Compound & Case & Method & Remark & Equivalent sphere diameter above which it is more stable than the rutile (P42/mnm) phase (at that phase's density) [nm] \\
\hline
Wulff-shaped particle of brookite (Pbca) TiO2 & with water at a chemical potential of -1.0 eV from a free molecule's energy at 0 K, from bulk and surface energies alone & r2SCAN+rVV10 & this method missed its lab check; probably wrong, as the bulk phases come out in the wrong order & 24 \\